revTPSS run on Ta2AsP (Imm2) (remark: doubtful: it includes the strain energy of another functional's geometry) finished: ΔHf = -0.8 eV atom⁻¹
GGA-PBEsol run on Si₃C₂Ge (Imm2, orthorhombic) finished: N(E) within ~0.4 eV of EF = 0.134 states/eV per atom